{"compound": "HfZrZn4", "space_group": "F-43m", "method": "r²SCAN", "normalized volume derivative of the magnetic moment, (V/M)(dM/dV)": 0.43, "hydrostatic bulk modulus [GPa]": 118}
{"compound": "LaMnNi2", "space_group": "R-3m", "method": "r²SCAN", "normalized volume derivative of the magnetic moment, (V/M)(dM/dV)": 0.45, "hydrostatic bulk modulus [GPa]": 82.1}
{"compound": "Cu3Mn(PO4)4", "space_group": "Pm", "method": "r²SCAN+U", "normalized volume derivative of the magnetic moment, (V/M)(dM/dV)": 0.32, "hydrostatic bulk modulus [GPa]": 74.9}
{"compound": "Ni9Al2As", "space_group": "P4/mmm", "method": "r²SCAN", "normalized volume derivative of the magnetic moment, (V/M)(dM/dV)": 2.13, "hydrostatic bulk modulus [GPa]": 203}
{"compound": "GdAl", "space_group": "Pbcm", "method": "r²SCAN", "normalized volume derivative of the magnetic moment, (V/M)(dM/dV)": 0.11, "hydrostatic bulk modulus [GPa]": 62.3}
{"compound": "Ti8MnAl2", "space_group": "Immm", "method": "r²SCAN", "normalized volume derivative of the magnetic moment, (V/M)(dM/dV)": 4.06, "hydrostatic bulk modulus [GPa]": 110}
{"compound": "Y2CoRhGa", "space_group": "Imm2", "method": "r²SCAN", "normalized volume derivative of the magnetic moment, (V/M)(dM/dV)": 2.11, "hydrostatic bulk modulus [GPa]": 102}
{"compound": "TiFeGe2", "space_group": "Pbam", "method": "r²SCAN", "normalized volume derivative of the magnetic moment, (V/M)(dM/dV)": 1.57, "hydrostatic bulk modulus [GPa]": 132}